First-principles data

According to r2SCAN+rVV10, the clean Ti(0001) surface with adsorbed methanol (molecularly adsorbed at 0.84 per nm²) (remark: the slab's magnetism is unchecked; the slab's magnetism is probably much exaggerated; at best metastable, as a reacted form is lower in r2SCAN+rVV10) has a shortest interfacial O-Ti bond, adsorbate O to substrate Ti of 2.31 Å, a largest change in d(C–O) from the free to the adsorbed molecule of 0.042 Å, a largest change in d(O–H) from the free to the adsorbed molecule of 0.017 Å and a largest change in d(C–H) from the free to the adsorbed molecule of -0.006 Å.
At the RPBE//r2SCAN+rVV10 level, the reaction O-H* + HfCl4 → O-HfCl3* + HCl (first ligand exchange) on hydroxylated anatase-phase TiO2 (001), terminal OH site density 4.7 per nm² (surface supercell of 1.28 nm²) (remark: not checked against measurements) shows a reactant adsorption energy (negative if bound) of 0.51 eV, an energy of reaction between isolated reactants and isolated products of 0.17 eV, a pre-desorption reaction energy, from separated reactants to adsorbed products of 0.26 eV and an energy required to desorb the gaseous product of -0.09 eV.
At the harmonic transition-state theory on rev-vdW-DF2 level, iodine abstraction from adsorbed Al(Me-amd)I by the aluminum/cobalt-terminated (110) face of CoAl to leave Al(Me-amd) and I on the surface (Me-amd: N,N'-dimethylacetamidinate) (remark: this method missed its lab check on barriers) shows a lg(k_rev/s⁻¹) at 300 °C, site-normalised, unit coverages of 10.4.
At the DFT-HSE06 level, Sr/Zr co-substituted wurtzite AlN with cation-site fractions of 4.17% Sr and 4.17% Zr (stress-free, Al44Sr2Zr2N48 SQS supercell, one configuration) (remark: the same calculation in r2SCAN+rVV10 missed its lab check) shows a square of the thickness-mode electromechanical coupling factor kt of 8.4 %.
According to transition-state theory on rev-vdW-DF2//r2SCAN+rVV10, the reaction HfCl4 → HfCl4* (between the inhibitors) at a full inhibitor layer of trimethoxy(propyl)silane (bound by Si(nPr)(OMe)3 → SiC5H13O2* + CH2O* + ½ H2; 2.0 per nm²) on clean Mo(110) (10 Pa gas pressure, 1.54 nm² cell) (remark: not checked against measurements; from a constrained structure, not a true saddle; the inhibitors move aside, over an unknown barrier; the top may be a constrained point on the way into the layer; with estimated vibrations) has a log10(net TOF / s⁻¹) at 150 °C, without competing reactions of -3.7, a log10(net TOF / s⁻¹) at 250 °C, without competing reactions of -3.1 and a log10(net TOF / s⁻¹) at 350 °C, without competing reactions of -2.7.
According to r2SCAN-D4//PBE0-D3(BJ), the gas-phase reaction [InH2I]2 → 2 InH2I (remark: not checked against measurements) has an enthalpy change of dissociation at 298 K of 111.7 kJ mol⁻¹.
At the DFT-r2SCAN level, Au in #225 (pure shear stress on the (001) plane in the [110] direction) (remark: past the first instability in r2SCAN) shows an effective elastic constant of the slowest sound wave at shear strain γ = 10.5% of -3.7 GPa.
According to rev-vdW-DF2//r2SCAN+rVV10, the reaction MoO2Cl2 → MoO2Cl* + Cl* at a full inhibitor layer of acetic acid (bound by AcOH → C2H3O2* + ½ H2; 7.6 per nm²), less one molecule per cell, on bare Ru(0001) (1.57 nm² cell) (remark: not checked against measurements; from a constrained structure, not a true saddle; the top may be a constrained point on the way into the layer) has a saddle-point energy relative to the isolated reactants of -0.33 eV.
According to LAK on r2SCAN geometries, an O atom (bonded to 1 In and 3 Zn at 1.92 to 2.05 Å) in amorphous InGaZnO_x (In/Ga/Zn molar ratio 2/1/2) (melt-quench model no. 1, without defects) (remark: such values missed their lab check; a learned potential made the glass) has a ¹⁷O quadrupole coupling constant (C_Q) of 1.49 MHz.
According to DFT-r2SCAN, the chlorine-on-oxygen substitutional defect in InGaZnO4 (amorphous, low density, 5.53 g/cm³) (EF = E_CBM, chemical potentials from ½Cl2 and ½O2, O site with bonds of 1.86 Å to Ga, 1.94 Å to Zn, and 2.32 and 2.40 Å to In before substitution) (remark: a learned potential made the glass; not checked against measurements; one site in one model; in a larger cell the conduction band may take its electrons; the ion has left its site, so it's more like an interstitial near a neutral vacancy; includes a lasting rearrangement of the glass) has a ΔEf (charge -1) of 2.52 eV.
According to PBE0-D3(BJ)//ωB97X-D3(BJ), the gas-phase dissociation SnBrI2 → SnI2 + Br (remark: not checked against measurements) has a bond dissociation energy at 0 K of 1.70 eV.
According to transition-state theory on rev-vdW-DF2//r2SCAN+rVV10 (no better than guessing on published processes), the initial uptake of AlCl3 after the inhibitor (dimethylamino)trimethylsilane (100 Pa; a layer with a one-molecule gap in each cell wherever it stays, which leaves SiOCH with none) on bare Cu(111) versus methylated amorphous SiO2 (a model of SiOCH), with 2.8 Si-CH3 and 1.4 OH per nm² (precursor at 10 Pa) (remark: this method missed its lab check on sticking probabilities; first steps on ideal surfaces, not a film's selectivity; one patch of a glass that a learned potential made; the limits are for a further step that takes 1 s or no time; the slab may have a lower form; this approach missed its lab check on selectivity; uptake on Cu(111) may be too high) has a lower bound on the base-10 logarithm of the uptake rate on Cu(111) relative to SiOCH at 150 °C of -3.7, a lower bound on the base-10 logarithm of the uptake rate on Cu(111) relative to SiOCH at 250 °C of -6.0, a lower bound on the base-10 logarithm of the uptake rate on Cu(111) relative to SiOCH at 350 °C of -7.4, an upper limit of log10(R_Cu(111)/R_SiOCH) for uptake at 150 °C of 0.0, an upper limit of log10(R_Cu(111)/R_SiOCH) for uptake at 250 °C of 0.0 and an upper limit of log10(R_Cu(111)/R_SiOCH) for uptake at 350 °C of 0.2.
According to transition-state theory on optB88-vdW//r2SCAN+rVV10, the reaction CHO2* → H* + CO2 at a full inhibitor layer of HCOOH (bound by HCOOH → CHO2* + ½ H2; 6.7 per nm²) on bare Cu(111) (1.48 nm² cell) (remark: r2SCAN+rVV10 missed its lab check on layers' densities and losses; a higher saddle may lie on the way; other bonds change too) has a log10(net TOF / s⁻¹) at 150 °C, without competing reactions of 4.6, a log10(net TOF / s⁻¹) at 250 °C, without competing reactions of 6.3, a log10(net TOF / s⁻¹) at 350 °C, without competing reactions of 7.5 and a log10(net TOF / s⁻¹) at 450 °C, without competing reactions of 8.4.
At the harmonic transition-state theory on r2SCAN+rVV10//rev-vdW-DF2 level, HCO* → CH* + O* on the Al-terminated Al3Ti(110) surface (remark: the same calculation in rev-vdW-DF2 missed its lab check on barriers) shows a 200 °C forward rate constant, log10(k/s⁻¹) of 11.4, a 300 °C forward rate constant, log10(k/s⁻¹) of 11.7, a 400 °C forward rate constant, log10(k/s⁻¹) of 11.9 and a lg(k_rev/s⁻¹) at 300 °C, site-normalised, unit coverages of -6.8.
According to r2SCAN+SOC, Ru5Si3 in #55 (r2SCAN-relaxed structure, c < a < b) has a ballistic-limit conductance per cross-sectional area, current crossing the (111) plane of 0.521 ×10¹⁵ S/m².
According to ωB97M-V/SMD//B3LYP-D4, Hf-O scission by HOAc (aqueous, HfO2 modeled as the cluster Hf(OH)3-OHf(OH)3) (with 3 extra explicit water molecules and 1 M etchant, route where the new group first attaches to the metal) (remark: this method missed its lab check; includes the metal's uptake of water; the metal may hold too few waters; forms with a further bridge, which can be much lower, were left out) has a Gibbs free energy of the reactant complex relative to the separated reactants at 25 °C of -89.0 kJ mol⁻¹, a G(TS1) − G(separated reactants) for Hf–O formation at 25 °C of -76.5 kJ mol⁻¹, a ΔG of the first intermediate (bond unbroken, new non-aqua ligand on the metal) vs. separated reactants at 25 °C of -141.1 kJ mol⁻¹, a free energy of intermediate 2, with the bond unbroken and a new non-aqua ligand on the metal centre, relative to the isolated reactants at 25 °C of -95.9 kJ mol⁻¹, a ΔG‡ for Hf-O bond cleavage via TS3 measured from the separated reactants at 25 °C of -86.3 kJ mol⁻¹ and a relative free energy of the product complex (PC) at 25 °C, with the sum of the isolated reactants set to zero of -92.3 kJ mol⁻¹.